Calculated properties

[r2SCAN] a-InGaZnO4 model prepared by cooling at 3 K/ps, O atom (bonded to 2 In and 1 Zn; 3.69 Å from the defect) at interstitial H (charge +1; as a hydroxyl; nearest metals Ga at 2.3 Å, Ga at 2.4 Å, In at 2.6 Å, Ga at 3.0 Å and Ga at 3.0 Å) (remark: such values missed their lab check; a learned potential made the glass): quadrupole coupling C_Q of ¹⁷O = 5.98 MHz, field-gradient asymmetry η = 0.21